Calculated properties

## Mg2Zn3Se5 in I-4m2, (100) surface, 8.1 Å film
WC results
computed direct band gap: 2.362 eV

## triclinic Pb2AuI7 in P-1, (100) slab, 8.6 Å thick film
HSE06 hybrid DFT results
computed direct band gap: 1.822 eV